amorphous TiSi2O6, one H2O molecule, at one cell's lowest site, centred 2.09 Å from the nearest atom of the undisturbed glass, closest contact H to O 1.61 Å, at rest | r2SCAN+rVV10 (remark: a learned potential made the glass; bonds of the glass change) | total Bader charge of the molecule 0.07 e | greatest distance between bonded atoms of the molecule 1.002 angstrom | largest atomic displacement u_max (glass atoms only) 0.91 angstrom | glass strain energy 0.81 eV